Computed values

Formula & System & Functional & Restoring force on the OH group at t = 6.93 fs [eV/Å] & Restoring force on the OH group at t = 15.15 fs [eV/Å] & Restoring force on the OH group at t = 24.15 fs [eV/Å] & Restoring force on the OH group at t = 37.65 fs [eV/Å] & Restoring force on the OH group at t = 54.15 fs [eV/Å] \\
\hline
hydroxylated anatase TiO2(001), with 4.7 terminal OH per nm² & recoil ejection of OH from the surface, kick along the outward normal to the group OH as a whole, which has 1 O-Ti bond to the surface and whose O lies 0.75 Å below the highest atom, 1.28 nm² cell at 0 K, one trajectory after a recoil of 5.724 eV & r²SCAN molecular dynamics & 3.33 & 2.86 & 1.92 & 1.16 & 0.55 \\